When solid-phase Os(C5H5)2 (molecular crystal, space group Pnma, 4 formula units per primitive cell, hypothetical packing copied from the Ru analogue) is calculated with rev-vdW-DF2, the mean Os-C bond length is 2.201 Å, the shortest intermolecular C-H contact is 2.80 Å, the shortest intermolecular H-H contact is 2.30 Å, the shortest intermolecular C-C contact is 3.50 Å and the shortest intermolecular Os-C contact is 4.05 Å. We ran rev-vdW-DF2 on solid Os(C7H10)(C6H6) (C7H10 has SMILES CC1=CCCC=C1) (molecular crystal, space group P212121, 4 formula units per primitive cell, hypothetical packing copied from the Ru analogue) and found that its mean Os-C bond length is 2.211 Å, its shortest intermolecular H-H contact is 2.08 Å, its shortest intermolecular C-H contact is 2.69 Å and its shortest intermolecular C-C contact is 3.57 Å.